Computed values

DFT (LDA) predicts that Si2H2Cl4 (P21/c) (+0.5% uniaxial strain along [001]) (remark: doubtful) has a hole eff. mass (directional harmonic avg.) of 6.236 mₑ.
DFT (LDA) gives Xe (P63/mmc) (at 3 GPa) a hole eff. mass (directional harmonic avg.) of 0.803 mₑ.